We ran PBEsol+DMFT on a boron substitutional on carbon (B_C) in monoclinic Fe2CoGaC in P2/m (1 of 6 replaced) and found that its largest lasting moment of a d shell in the paramagnet is 1.068 μB and its largest instantaneous moment of a d shell is 1.992 μB.
We ran PBEsol+DMFT on a neutral hafnium antisite on the titanium site (Hf_Ti) in rhombohedral Hf2Ti2VN5 in R-3m (supercell of 40 atoms) and found that its largest lasting moment of a d shell in the paramagnet is 0.614 μB and its largest instantaneous moment of a d shell is 1.878 μB.